Simulation summary

We ran r²SCAN+rVV10 on the band of the symmetric C-H stretch of CH3 bonded to three Mo (one mode per cell) at the reacting site after the step NMe2* → NMe* + CH3* (earlier: NMe2 is adsorbed alone) on bare (110)-oriented Mo (simulation cell of 1.1 nm²) (remark: the product may have lower forms) and found that its d_avg of the bonds involved in the stretching mode is 1.120 Å and its longitudinal interatomic force constant (Cartesian IFC) of the bond is 23.8 eV/Å².
We ran r²SCAN on a Si vacancy near the interface of nitrided SiO2 on the polar faces of 4H-SiC (0.6 Å into the 4H-SiC from interface 1, the Si face, (0001), of 4H-SiC against nitrided SiO2, at a site bonded to 3 C + 1 N) (remark: one site in one model; the defect moves or rebonds away from this site; a broken-symmetry spin state; the same calculation in HSE06 missed its lab check) and found that its effective correlation energy U for defect charge q = 0 is -0.12 eV and its effective correlation energy U for defect charge q = -1 is 0.29 eV.
We ran PBEsol ΔSCF on r²SCAN geometries on B_Be in wurtzite beryllium monoxide (charge -1, atom: O with 1 B at 1.53 Å and 3 Be at 1.62 to 1.81 Å, 1.5 Å from the defect) (remark: such values missed their lab check) and found that its ΔBE(O 1s) vs. defect-free bulk is -0.57 eV.
When the Hf_Al–O_N center in w-aluminium nitride (charge 0, atom: Al with 1 O at 1.79 Å and 3 N at 1.86 to 1.89 Å, 1.8 Å from the defect) is calculated with r²SCAN ΔSCF (remark: such values missed their lab check, which had only other elements), the ΔBE(Al 2p) vs. defect-free bulk is 0.29 eV, the initial-state component of the aluminum 2p XPS chemical shift, referenced to the defect-free host is 0.28 eV and the ΔEB(Al 2p) due to final-state effects (vs. the pristine host) is 0.01 eV.
We ran r²SCAN on polar orthorhombic HfO2 doped with 6.25% La (cation-site basis) with both compensating (1.56%) and uncompensated (1.56%) vacancies on the O sites (0 GPa, one Hf30La2O62 quasirandom supercell, spatially uniform +P to −P switching, tetragonal pathway) (remark: not checked against measurements; the tetragonal structure is distorted) and found that its polarization reversal barrier is 74.0 meV per formula unit, its energy offset of the reversed-polarization state from the starting state, without dopant migration is 53.6 meV per formula unit and its spontaneous polarization Ps (half the switched charge along c) is 42.1 μC/cm2.
When Ru(CO)5 on the Al/Ru-terminated (110) surface of RuAl is calculated with detailed balance with unit sticking on optB88-vdW//rev-vdW-DF2 (remark: the same calculation in rev-vdW-DF2 missed its lab check on binding energies; a pose with a barely broken bond is lower; some starts fell apart, so it may be short-lived), the log10 of the rate constant for desorption in s⁻¹ at 200 °C is -23.4, the log10 of the rate constant for desorption in s⁻¹ at 300 °C is -16.0 and the log10 of the rate constant for desorption in s⁻¹ at 400 °C is -10.8.
When Cl_i in HfC (hafnium(IV) carbide) in Fm-3m (alternative low-energy site, Cl kicks out a host C atom and occupies its site, coordinated by 6 Hf and 6 C, 0.04 Å from the nearest ideal C position, with host C displaced off-lattice) is calculated with r²SCAN (remark: rough, from a coarse k-mesh), the Ω_rel is 20.6 Å3.
When AlBr3 adsorbed on the ZrAl3(110) surface, D0₂₃ structure, Al-terminated is calculated with optB88-vdW//rev-vdW-DF2 (remark: the same calculation in rev-vdW-DF2 missed its lab check on binding energies), the adsorption Gibbs free energy ΔG_ads(T, p) at T = 200 °C and p = 10 Pa, harmonic approximation is -1.04 eV, the adsorption Gibbs free energy ΔG_ads(T, p) at T = 300 °C and p = 10 Pa, harmonic approximation is -0.79 eV and the adsorption Gibbs free energy ΔG_ads(T, p) at T = 400 °C and p = 10 Pa, harmonic approximation is -0.54 eV.
We ran HSE06 on r²SCAN+rVV10 geometries on La-doped antipolar orthorhombic Pbca HfO2 with 6.25% La on the cation sites and 1.56% charge-compensating O vacancies on the O sites (in-plane lattice fixed to the polar phase's (001) plane at 0% biaxial strain, most stable orientation of this phase, one Hf30La2O63 special quasirandom structure) (remark: not checked against measurements) and found that its total energy difference with respect to the Pca2_1 ferroelectric film is -6.4 meV per formula unit.
We ran RPBE ΔSCF on r²SCAN+rVV10 geometries on an O atom (bonded to C and Hf; one of 2 alike) of intact adsorbed Hf(OtBu)4 on adsorbate-free Cu (111) facet (0.67 nm⁻² coverage) (remark: not checked against measurements) and found that its core-level O 1s binding-energy shift (relative to O bonded to C and Hf in gaseous Hf(OtBu)4, after adding the adsorbate-free surface's work function) is -0.51 eV.
We ran rev-vdW-DF2 on Co(CO)3(NO)* → Co(CO)3* + NO* on the (100) face of CoSi, Co/Si-terminated, with 3.4 CO nm⁻² preadsorbed (A = 1.17 nm²) (remark: this method missed its lab check on clean surfaces' barriers; the barrier may be too high, as the path starts above the reactants' lowest state) and found that its energy of the activated complex relative to the reactant in the gas phase is -1.49 eV.
When the etch step CHF3(g) → CHF2 (on 1 Ge) + F (on 1 Si) (CHF3 breaking its C-F bond) on bare Si0.5Ge0.5(100), with buckled dimers (p(2×2)) (1.22 nm² cell) is calculated with r²SCAN+rVV10 (remark: not checked against measurements; one random arrangement of the alloy), the activation barrier relative to the adsorbed reactants is 0.53 eV, the TS energy relative to isolated reactants is 0.27 eV, the reverse barrier is 2.48 eV and the effective barrier (largest energy rise from an earlier to a later state along the pathway) is 0.53 eV.
When (Na, Sc) co-doped layered hexagonal ZnO with 8.33% Na and 8.33% Sc on the cation sites, layers held flat (σ = 0, single SQS configuration, Zn40Na4Sc4O48) is calculated with r²SCAN+rVV10 (remark: not checked against measurements), the a lattice parameter is 3.461 Å and the c-axis lattice parameter is 4.443 Å.
When an In atom (bonded to 5 O; 3.77 Å from the defect) at interstitial H (charge +1; as a hydroxyl; nearest metals Zn at 2.5 Å, In at 2.5 Å, In at 2.8 Å, In at 2.9 Å and Ga at 2.9 Å) in amorphous mixed oxide of indium, gallium and zinc in the atomic proportions 3:1:2 is calculated with r²SCAN (remark: not checked against measurements; a learned potential made the glass; without the cell's charged background, about 0.2 eV higher per unit of positive charge; with the core hole its sign may differ), the initial-state ΔBE(In 1s) vs. the In mean in the defect-free film is 0.29 eV and the initial-state contribution to the In 1s binding energy shift, referenced to the same atom with no defect present is 0.04 eV.
When an O atom (bonded to 4 Zn; 2.92 Å from the defect) at an O vacancy holding two H (charge +2; as one H on metal and a hydroxyl; the missing O was bonded to 4 Zn; nearest metals Zn at 1.9 Å, Zn at 2.0 Å, Zn at 2.2 Å, Zn at 2.4 Å and Zn at 2.7 Å) in amorphous In-Zn mixed oxide with a molar In-to-Zn ratio of 1:5 is calculated with HSE06 on r²SCAN geometries (remark: such values missed their lab check; a learned potential made the glass), the ¹⁷O quadrupole coupling C_Q (eQV_zz/h) is 2.65 MHz.
We ran PBEsol on the band of the O-H stretch of hydrogen-bonded OH bonded to two Hf (2 modes per cell) at the reacting site before the step O-H* + MoOCl4 → O-MoOCl3* + HCl on (-111) facet of monoclinic HfO2 hydroxylated to 2.3 terminal and 2.3 bridging OH sites per nm² (simulation cell of 1.3 nm²) (remark: other bonds also changed, which the equation doesn't show) and found that its d_avg of the bonds involved in the stretching mode is 1.030 Å.